Simulation summary

Ni4SnBi (I4/mmm)
functional: r2SCAN meta-GGA
ΔEf: -0.06 eV atom⁻¹

Zr2SnC MAX phase
functional: r2SCAN+rVV10
ΔEf: -0.92 eV atom⁻¹